Simulation summary

r2SCAN meta-GGA predicts that Cs3F2Br [P-3m1] (-4.5% biaxial strain in the (10-10) plane) has an average volume per atom of 31.6 Å^3/atom.
r2SCAN meta-GGA predicts that cadmium cyanamide [No. 166] (+2.4% shear strain between [11-20] and [1-100]) has a strain-induced change in total energy of 0.712 meV per atom and a tangential stress of 0.720 GPa.
r2SCAN meta-GGA gives CaMgO2 [P4/nmm] an average volume per atom of 12.6 Å^3/atom.
DFT (PBEsol) gives AlSc₆N₇ [No. 139] (remark: without LO-TO splitting) a maximum zone-center phonon frequency (no LO-TO splitting) of 758 1/cm.
DFT-LDA gives half-Heusler IrTiAs [No. 216] (at 4 GPa) a frequency of the lowest Γ-point optical mode (negative values denote imaginary frequencies) of 219.1 1/cm.
r2SCAN+D3(BJ)-ATM predicts that AlZnMgCuS₄ [No. 82] has an electron band mass of 0.24 m_0.
rSCAN predicts that BaSrZn [F-43m] has a heat of formation of -0.01 eV atom⁻¹.
DFT (PBEsol) gives AuScO₃ [No. 65] a calculated E_gap of 0.77 eV.